DFT-r2SCAN predicts that the (110) facet of Co1 Fe4 (I4/m) (13.5 Å film) has a density of states within about 0.2 eV of the Fermi level of 0.459 states/eV per atom, a spin polarisation near the Fermi level of -45.42 % and a largest spin moment on one atom of 3.167 μB.
r2SCAN+rVV10 predicts that a two-dimensional structure of ordered SnS1.5Se0.5 (Cm) (1 layer) (remark: doubtful: it includes the strain energy of another functional's geometry) has an energy of formation of -0.47 eV/atom.
DFT (LDA) predicts that a sheet of PbBr2 (Cmce) (2 layers) has a cleavage energy of 0.15 J/m2.
PET-OMAD-S (machine-learned potential) predicts that Hf1 N1 Ti1 (Cmmm) has an energy of formation of -1.43 eV/atom.
DFT-PBEsol gives a (0001) film of Al2O3 (about 11 Å thick, with Sc for the outermost Al) an electron affinity of 1.03 eV.
DFT (LDA) gives SnGeSi14 (P-42m) a lattice constant a of 5.489 Å and a lattice constant c of 10.97 Å.
EAM (force field) gives Ag1 Co3 (Pm-3m) a transverse speed of sound in a polycrystal of 2.404 km/s and an elastic Debye temperature of 343.3 K.
PET-OMAD-S+D3(BJ) (machine-learned potential) predicts that ordered In0.5Ga0.5S0.375Se0.625 (Pm) has a volume of 24.2 Å³/atom.
TPSS gives Sb substituting for Sn in stannite Cu2CdSnSe4 (I-42m) (1 in 4) a theoretical gap between filled and empty levels of 0.000 eV.
WC predicts that a neutral Ge vacancy in GeFe2O4 (Fd-3m) (28-atom cell) has a density of states within about 0.4 eV of the Fermi level of 0.687 states/eV per atom, a spin polarisation near the Fermi level of -37.62 %, a net spin moment of the cell of 31.77 μB and a largest spin moment on one atom of 3.550 μB.
DFT-PBEsol predicts that a Sn dopant on an Al site (Sn_Al) (next to 2 Co and 6 Ru) in Al2 Co1 Ru1 (R-3m) (6.25% Sn) has a density of states within about 0.4 eV of the Fermi level of 0.603 states/eV per atom.
DFT-PBEsol predicts that a Sb dopant on a Sn site (Sb_Sn) in ordered Si0.5Ge0.25Sn0.25 (P-4m2) (under +2% of biaxial strain in the (001) plane, 1 in 8) has a substitution energy of 0.55 eV.
DFT-PBEsol predicts that the (110) facet of rock-salt barium sulfide (20.2 Å film) has an electron affinity of 2.27 eV. As measured, BaS (cubic, Fm-3m) has an electron affinity of 0.84 eV (800 K).
DFT-PBEsol gives ordered Zr0.5Ti0.5Ge0.5Si1.5 (C2) a shortest distance between two atoms of 2.588 Å.
PBEsol+D3 gives I8 Mg1 Pb3 (P2/m) a theoretical smallest direct gap of 2.575 eV.
PBE+D3(BJ) predicts that ordered InSe0.625S0.375 (Cm) has a mean spacing of the layers of 8.198 Å.
DFT-r2SCAN gives a Mg dopant on an In site (Mg_In) in Co1 Cu1 In1 Sb1 (Pmn2_1) (1 in 8) a density of states within about 0.4 eV of the Fermi level of 0.559 states/eV per atom.
DFT-PBEsol predicts that NiAs-type NiTe (P63/mmc) (remark: doubtful) has an energy of formation of -0.24 eV/atom. In experiments on NiTe (P63/mmc), the formation enthalpy is -8.52 kcal/mol, or -0.185 eV/atom (NiAs type, 298 K).
DFT-PBE gives the (110) surface of RuNiAl2 (P4/mmm) (6.4 Å film) a surface energy of 1.92 J/m2.
PBEsol+U predicts that a vanadium dopant on a Si site (site 1 of 2) in ordered Mg0.5Zn0.5SiO3 (R3) (1 in 8) has a net spin moment of the cell of 0.999 μB and a largest spin moment on one atom of 0.995 μB.
PBE+D3 gives the (0001) surface of corundum-type In2O3 (R-3c) (4.9 Å film) (remark: doubtful: it includes the strain energy of another functional's geometry) a surface energy of 1.39 J/m2.
DFT-PBE gives In1 N4 Sc2 Y1 (Pmm2) a volume of 12.7 Å³/atom.
DFT-PBE predicts that the (110) facet of rock-salt scandium monosulfide (10.9 Å film) (remark: doubtful: it includes the strain energy of another functional's geometry) has a surface energy of 0.90 J/m2.
SCAN gives a neutral native Ga interstitial (Ga_i) in ordered In0.5Ga0.5N (P3m1) (48-atom cell) (remark: doubtful: the moment doesn't fit the electron count, so bands are partly filled on this k-mesh) a net spin moment of the cell of 0.875 μB and a largest spin moment on one atom of 0.128 μB.
mBJ gives a Fe dopant on a Zn site (Fe_Zn) in ordered Mg0.25Cd0.25Zn0.5O (Amm2) (25% Fe) a net spin moment of the cell of 4 μB and a largest spin moment on one atom of 3.621 μB.
DFT-PBE gives the (11-20) surface of BaSrHgAs2 (P3m1) (6.9 Å film) (remark: doubtful: it includes the strain energy of another functional's geometry) a surface energy of 0.32 J/m2.
MACE-MPA-0 (machine-learned potential) predicts that the (001) surface of rock-salt SnAs (Fm-3m) (17.1 Å film) has a surface energy of 0.32 J/m2.
PBE+D3(BJ) predicts that a sheet of NbWS4 (Pmmn) (1 layer) has an energy of formation of -0.96 eV/atom.
DFT-PBEsol predicts that a neutral O monovacancy (V_O) in zinc gallate spinel (28-atom cell) has a mean outward shift of the defect site's first shell of neighbours of -0.098 Å and a largest shift of a host atom of 0.335 Å.
SevenNet-0 (machine-learned potential) predicts that a neutral O monovacancy (V_O) (next to 4 Zn) in ordered Cd0.5Zn0.5O (P3m1) (32-atom cell, from the pure elements) has a defect formation energy of 3.86 eV.
DFT (LDA) gives ScInGa2O6 (R3) (remark: doubtful: it includes the strain energy of another functional's geometry) an energy of mixing from ScIn3O6 and ScGa3O6 in the R3 structure of 8.383 meV/atom.
DFT-PBE predicts that the (10-10) facet of wurtzite gallium phosphide (6.7 Å film) has a mean distance to the nearest neighbour of 2.322 Å, a distance between the film's outermost nuclei of 4.945 Å and a shortest distance between two atoms of 2.281 Å.